Crystal & Space group & Case & Theory & Remark & Distance from the Cr atom to its nearest neighbour, O (charge +1) [Å] & Displacement of the Cr atom from the lattice site (charge +1) [Å] & Distance from the Cr atom to its nearest neighbour, O (charge -1) [Å] & Displacement of the Cr atom from the lattice site (charge -1) [Å] \\
\hline
Pb2ZrTiO6 & R3m & Cr on Ti's site & DD-RSH-CAM & this charge state isn't settled & 1.83 & 0.22 & 2.00 & 0.12 \\